DFT results

The reaction HfCp(NMe2)3 → Hf(C5H5)(NMe2)2* + NMe2* (HfCp(NMe2)3 = (cyclopentadienyl)tris(dimethylamido)hafnium) at a full inhibitor layer of octylphosphonic acid (bound by OctPO3H2 → PC8H18O3* + ½ H2; 5.7 per nm²), less one molecule per cell, on bare Ru(0001) (1.57 nm² cell, gas at 10 Pa) was studied in transition-state theory on optB88-vdW//r2SCAN+rVV10 (remark: not checked against measurements; a surface atom is drawn up, over an unknown barrier; from a constrained structure, not a true saddle; the final products' energy is unknown; the reference layer relaxed to a lower form; with estimated vibrations), where its log10 of the net rate per site in s⁻¹, ignoring competing reactions (150 °C) equals -88.0, its log10 of the net rate per site in s⁻¹, ignoring competing reactions (250 °C) equals -72.5 and its log10 of the net rate per site in s⁻¹, ignoring competing reactions (350 °C) equals -62.0.